| Formula | Case | Theory | Remark | Change in antimony 3d binding energy from its perfect-crystal value [eV] |
|---|---|---|---|---|
| gallium antimonide (GaSb) | vacancy on the Ga sublattice, charge -3, atom: Sb with 3 Ga at 2.63 to 2.64 Å, 2.3 Å from the defect | PBEsol ΔSCF on r2SCAN geometries | such values missed their lab check, which had only other elements; one k-point can split like atoms by about 0.3 eV | -0.97 |